Calculated properties

compound & system & functional & remark & result \\
\hline
aqueous Si-N bond scission in Si(NH$_{2}$)$_{2}$(OH)-NH$_{2}$ (a cluster representing silicon nitride) by H$_{3}$PO$_{4}$ in the presence of H$_{3}$O⁺ & 3 additional explicit water molecules, 1 M preassociated etchant, associative pathway & ωB97M-V/C-PCM//B3LYP-D4 & this method missed its lab check; in ωB97M-V/SMD it lies below a neighboring minimum, so is no barrier from that side & fourth transition-state free energy with respect to infinitely separated reactants (hydrogen transfer, 25 °C) -122.4 kJ/mol \\
cleavage of the Si-N bond in Si(NH$_{2}$)F$_{2}$-N(SiH$_{3}$)$_{2}$ (Si3N4 cluster model) by aqueous F⁻ in the presence of NH$_{4}$⁺ & 3 additional explicit water molecules, 1 M preassociated etchant, associative pathway & PBE0-D3(BJ)/SMD//B3LYP-D4 & this method missed its lab check & fourth transition-state free energy with respect to infinitely separated reactants (hydrogen transfer, 25 °C) -19.4 kJ/mol; Gibbs free energy of the fourth intermediate (adduct) relative to the separated reactants at 25 °C -17.4 kJ/mol; G(TS5, Si–N cleavage) − G(separated reactants) at 25 °C -6.3 kJ/mol; ΔG of the product complex vs. separated reactants (25 °C) -58.8 kJ/mol \\
NH$_{3}$-assisted Si(NH$_{2}$)F$_{2}$-NHSiH$_{3}$ + H2O reaction (aqueous Si–N cleavage, silicon nitride cluster model) & associative pathway, 3 additional explicit waters, etchant concentration 1 mol/L & ωB97M-V/C-PCM//B3LYP-D4 & this method missed its lab check; in ωB97M-V/SMD it lies below a neighboring minimum, so is no barrier from that side & fourth transition-state free energy with respect to infinitely separated reactants (hydrogen transfer, 25 °C) 5.4 kJ/mol; ΔG (separated reactants → TS5, H transfer, T = 25 °C) 1.9 kJ/mol \\
aqueous hydrolytic cleavage of the Si-O bond of SiF$_{3}$-OSi(OH)$_{3}$ (SiO$_{2}$ cluster model) with acetic acid assistance & associative pathway, 3 additional explicit waters, etchant concentration 1 mol/L & ωB97M-V/C-PCM//B3LYP-D4 & this method missed its lab check & ΔG(isolated reactants → Si–O cleavage TS4) at 25 °C 44.5 kJ/mol; ΔG of the product complex vs. separated reactants (25 °C) 28.9 kJ/mol \\
cleavage of the Si–O bond in the Sn silicate model cluster SiF$_{3}$-OSn(OH)$_{3}$ by aqueous HF$_{2}$⁻ & associative pathway, 3 additional explicit waters, etchant concentration 1 mol/L & ωB97M-V/C-PCM//B3LYP-D4 & this method missed its lab check; in ωB97M-V/SMD it lies below a neighboring minimum, so is no barrier from that side; includes the metal's uptake of water; the metal may hold too few waters; forms with a further bridge, which can be much lower, were left out & Gibbs free energy change at 25 °C from the separated reactants to transition state 4 (in which 2 H transfers occur) -76.5 kJ/mol \\
Si-O bond breaking by H2O in the water-solvated SiF$_{3}$-OSi(OH)$_{3}$ cluster model of SiO$_{2}$ & associative mechanism, in pure water, 6 extra water molecules treated explicitly & ωB97M-V/C-PCM//B3LYP-D4 & this method missed its lab check; the vibrations don't confirm a saddle & ΔG(isolated reactants → Si–O cleavage TS4) at 25 °C 19.0 kJ/mol \\
breaking of the Si-O bond of Si(NH$_{2}$)$_{3}$-OSiH$_{3}$ by HF together with H$_{3}$PO$_{4}$ in water (silicon oxynitride cluster model) & 3 additional explicit water molecules, 1 M preassociated etchant, associative pathway & LC-ωPBE-D3(BJ)/SMD//B3LYP-D4 & this method missed its lab check & Gibbs energy of TS4 with respect to the separated reactants at 25 °C, step with Si-O bond formation and H transfer -45.3 kJ/mol; Gibbs free energy of the fourth intermediate (adduct) relative to the separated reactants at 25 °C -147.4 kJ/mol; Gibbs energy of the fifth transition state relative to the separated reactants (Si-O breaks and 2 H transfers, 25 °C) -45.1 kJ/mol; ΔG of the product complex vs. separated reactants (25 °C) -90.3 kJ/mol \\
Si–N bond cleavage in Si(CH$_{3}$)(NH$_{2}$)$_{2}$-NHSiH$_{3}$ (SiCN cluster model) by HF with H$_{3}$PO$_{4}$ in aqueous solution & 3 additional explicit water molecules, 1 M preassociated etchant, associative pathway & LC-ωPBE-D3(BJ)/SMD//B3LYP-D4 & this method missed its lab check & ΔG(isolated reactants → Si–N cleavage TS4) at 25 °C -69.0 kJ/mol; ΔG of the product complex vs. separated reactants (25 °C) -119.8 kJ/mol \\
cleavage of the Ge-N bond by aqueous F⁻ in the GeF$_{3}$-NH$_{2}$ cluster model of an oxidized Ge nitride surface & associative pathway, 3 additional explicit waters, etchant concentration 1 mol/L & LC-ωPBE-D3(BJ)/SMD//B3LYP-D4 & this method missed its lab check & ΔG (separated reactants → TS4, Ge–F bond forms, T = 25 °C) -26.0 kJ/mol; Gibbs free energy of the fourth intermediate (adduct) relative to the separated reactants at 25 °C -98.4 kJ/mol; G(TS5, Ge–N cleavage) − G(separated reactants) at 25 °C -23.0 kJ/mol; ΔG of the product complex vs. separated reactants (25 °C) -85.4 kJ/mol \\
cleavage of the Ge–O bond of GeF$_{3}$–OSi(OH)$_{3}$, a molecular model of germanium silicate, by HF together with H$_{3}$O⁺ in water & 3 additional explicit water molecules, 1 M preassociated etchant, associative pathway & ωB97M-V/C-PCM//B3LYP-D4 & this method missed its lab check; in ωB97M-V/SMD it lies below a neighboring minimum, so is no barrier from that side & fourth transition-state free energy with respect to infinitely separated reactants (hydrogen transfer, 25 °C) -0.8 kJ/mol \\
cleavage of the Si–Si bond in the Si cluster model SiH$_{2}$F-SiH$_{3}$ by aqueous NH$_{2}$O⁻ & associative pathway, 3 additional explicit waters, etchant concentration 1 mol/L & LC-ωPBE-D3(BJ)/SMD//B3LYP-D4 & this method missed its lab check & fourth transition-state free energy with respect to infinitely separated reactants (hydrogen transfer, 25 °C) 0.9 kJ/mol; ΔG of the product complex vs. separated reactants (25 °C) -134.5 kJ/mol \\
the aqueous cleavage of the Si-P bond of SiF3-PH2 (a cluster model of phosphorus-doped silicon) by HF2⁻ & 3 further explicit waters, etchant at 1 mol/L, associative path & PBE0-D3(BJ)/SMD//B3LYP-D4 & this method missed its lab check; in ωB97M-V/SMD it lies below a neighboring minimum, so is no barrier from that side & ΔG(isolated reactants → Si–P cleavage TS4) at 25 °C -86.5 kJ/mol \\
the aqueous cleavage of the Si-N bond of SiF3-NHSiF3 (a cluster model of silicon nitride) by water (helped by H3PO4) & 3 further explicit waters, etchant at 1 mol/L, associative path & r2SCAN-D4/SMD//B3LYP-D4 & this method missed its lab check; in ωB97M-V/SMD it lies below a neighboring minimum, so is no barrier from that side & fourth transition-state free energy with respect to infinitely separated reactants (hydrogen transfer, 25 °C) -24.7 kJ/mol \\
the aqueous cleavage of the Si-O bond of SiF3-OHf(OH)3 (a cluster model of a silicate of Hf) by HF & 3 further explicit waters, etchant at 1 mol/L, associative path & r2SCAN-D4/SMD//B3LYP-D4 & this method missed its lab check; in ωB97M-V/SMD it lies below a neighboring minimum, so is no barrier from that side; includes the metal's uptake of water; the metal may hold too few waters; forms with a further bridge, which can be much lower, were left out & fourth transition-state free energy with respect to infinitely separated reactants (hydrogen transfer, 25 °C) -61.6 kJ/mol \\
H$_{3}$PO$_{4}$-mediated Si–N bond cleavage in the SiF$_{3}$-NHSiH$_{3}$ cluster model of SiN_x in water & associative pathway, 4 additional explicit waters, etchant concentration 1 mol/L & ωB97M-V/C-PCM//B3LYP-D4 & this method missed its lab check; in ωB97M-V/SMD it lies below a neighboring minimum, so is no barrier from that side & fourth transition-state free energy with respect to infinitely separated reactants (hydrogen transfer, 25 °C) -28.6 kJ/mol \\
reaction of Si(NH$_{2}$)F$_{2}$-NHSiH$_{3}$ (Si3N4 cluster model) with two HF in water to break the Si–N bond & 3 additional explicit water molecules, 1 M preassociated etchant, associative pathway & PBE0-D3(BJ)/SMD//B3LYP-D4 & this method missed its lab check; no saddle was found, so a constrained structure stands in for it & ΔG(isolated reactants → Si–N cleavage TS4) at 25 °C -55.8 kJ/mol \\